initially bare Cu2O(111), after adsorbing 2.4 HCl per nm², reaction HCl(g) → HCl(surface, split or whole), 1.24 nm² cell | HSE06//r²SCAN+rVV10 (remark: not checked against measurements; a rebuilt layer, which a real surface needn't reach) | mean reaction energy between zero coverage and this coverage -2.10 eV | ΔEr averaged over the coverage interval starting at 0.8 nm⁻² and ending at this coverage -2.53 eV
4H-SiC, P_C–P_Si pair, on the hexagonal site of C and the quasi-cubic site of Si, net spin 1 μB at charge +1 and 0 μB at charge 0 | DD-r²SCAN (remark: one charge is never the lowest (negative U)) | mass-weighted displacement ΔQ between charge states +1 and 0 1.58 amu^½ Å | peak atomic displacement for the +1/0 charge-state pair 0.26 angstrom
ZrO2 in space group Pca2₁ (No. 29), (011) film at +1% biaxial strain, uniform polarization reversal with oxygen crossing the cation planes, through Pbcm | DFT (LDA) (remark: not checked against measurements) | switching barrier Eb 135.4 meV per formula unit | ½ΔP on switching, c-axis component 67.0 μC cm⁻²
wurtzite AlN, P_Al center, net spin 1 μB at charge +1 and 0 μB at charge 0, in a metastable form at charge 0 | DFT-r2SCAN (remark: one charge is never the lowest (negative U); the carrier changes its orbital on the way; one vibration describes it poorly; such barriers missed their lab check, and real ones can be far lower) | Marcus barrier for conduction-band electron capture by the +1 charge state 0.00 eV | nonradiative hole capture barrier in the Marcus approximation, charge state 0 before capture 0.10 eV